DFT results

compound & symmetry & case & functional & work function Φ [eV] \\
\hline
MnMo$_3$ & P4/mmm & (102)-oriented surface & DFT (r2SCAN) & 4.59 \\
MgFe2Ir4Al & I41/amd & (101) surface & DFT (r2SCAN) & 4.26 \\
Ti$_4$N$_5$ & I4/m & (001)-oriented surface & DFT (r2SCAN) & 3.85 \\
AlMn$_3$ & P6$_3$/mmc & (11$\bar{2}$1)-oriented surface & DFT (r2SCAN) & 4.16 \\
VBN2 & P63mc & (10-10) surface & DFT (r2SCAN) & 3.73 \\
TaPtCu & Pnma & (010) surface & DFT (r2SCAN) & 4.82 \\
SmGdCrNiSi4 & Pmmn & (103) surface & DFT (r2SCAN) & 3.53 \\
FeAsTe & P2$_1$/c & (010)-oriented surface & DFT (r2SCAN) & 4.82 \\